[r2SCAN+U] CaCrP2O8 (space group #12): band-gap shift per unit pressure = 22.9 meV/GPa, calculated band gap volume deformation potential = -1.75 eV, calculated logarithmic volume derivative of the minimum direct bandgap = -1.78 eV, d ln μ/d ln V of the magnetic moment μ = 0.43, incompressibility K = 76.1 GPa
[r2SCAN+rVV10] C21H14O2Se (space group P1): mean Bader effective charge Q_B of C = 0.05 e, mean Bader effective charge Q_B of H = 0.07 e, mean Bader effective charge Q_B of O = -1.19 e, mean Bader effective charge Q_B of Se = 0.33 e
[DFT-r2SCAN] Sc6ZnSe3S2 (space group #12): number of 3d electrons per zinc atom in filled states = 9.9, occupied Zn 3d band center relative to the Fermi level = -7.45 eV, number of 3d electrons per scandium atom in filled states = 2.0, occupied Sc 3d band center relative to the Fermi level = -2.87 eV, number of 4p electrons per selenium atom in filled states = 4.8, occupied Se 4p band center relative to the Fermi level = -4.89 eV
[r2SCAN shifted to the HSE06 gap] Rb3LaPm2O6 (space group C2/m): n(589 nm, E ⊥ ab) = 1.83, n (E ∥ a, λ = 589 nm) = 1.91, n (E ∥ b, λ = 589 nm) = 1.91
[r2SCAN+rVV10 shifted to the HSE06 gap] CdCl2·H2O (space group Cmcm): static refractive index n(0) = 1.76, electronic contribution to the dielectric constant = 3.08, refractive index at 589 nm = 1.78, long-wavelength birefringence = 0.039, birefringence Δn at 589 nm = 0.042, Abbe number V_d = 39
[r2SCAN+rVV10 shifted to the HSE06 gap] C11H14N3O5P (space group P-1): direct absorption onset at α = 1 μm⁻¹ = 5.19 eV, calculated E_onset − E_g = 0.04 eV, direct absorption onset at α = 10 μm⁻¹ = 5.66 eV, direct absorption coefficient at 589 nm = 0.00 per μm, ideal PCE at 0.5 μm absorber thickness (direct transitions only) = 0.0 %
[r2SCAN+rVV10] InAuTe (space group #156): product of resistivity and electron mean free path along the least favourable axis = 15.6 ×10⁻¹⁶ Ω m²
[DFT-r2SCAN] BaSr3Al8 (space group R3m): bulk modulus = 49 GPa
[DFT-r2SCAN] Ca5As4P4 (space group #12): effective mass of electrons along the crystallographic b axis = 0.36 m_0, electron eff. mass (8° off the (100) normal) = 0.37 m_0, effective mass of electrons at an angle of 8° to the crystallographic c axis = 2.7 m_0
[DFT-HSE06] GaScMgS4 (space group #62): calculated lowest direct bandgap = 2.95 eV, calculated band gap in the presence of spin-orbit coupling = 2.84 eV
[r2SCAN+rVV10] Zr2PTe2 (space group #166): product of resistivity and electron mean free path along the least favourable axis = 86.2 ×10⁻¹⁶ Ω m²
[DFT-r2SCAN] Zn6Pd6Y (space group #71): real part of the dielectric function at 633 nm = -8.7, imaginary part of the dielectric function at 633 nm = 14
[DFT-r2SCAN] Sn3GaAu4La2 (space group #115): orbital-resolved DOS at E_F for Sn 5p (eV⁻¹ per Sn atom) = 0.32
[r2SCAN+U+rVV10] Rb4CrBr6 (space group P4/mnc): distance between the nearest chromium and bromine atoms = 2.54 angstrom, distance between the nearest rubidium and bromine atoms = 3.37 angstrom
[DFT-r2SCAN] SnCo4Sc5 (space group #123): imaginary dielectric function ε_2 (interband only) at 0.5 eV = 29, imaginary dielectric function ε_2 (interband only) at 0.75 eV = 23, imaginary dielectric function ε_2 (interband only) at 1 eV = 21, imaginary dielectric function ε_2 (interband only) at 1.25 eV = 19, imaginary dielectric function ε_2 (interband only) at 1.5 eV = 19, imaginary dielectric function ε_2 (interband only) at 2 eV = 18
[DFT-r2SCAN] BaSc2Se4O12 (space group #2): electron eff. mass (33° off the (100) normal) = 2.3 m_0, electron effective mass at 28° from c* = 2.6 m_0, effective electron mass along a direction 17° from [010] = 5.3 m_0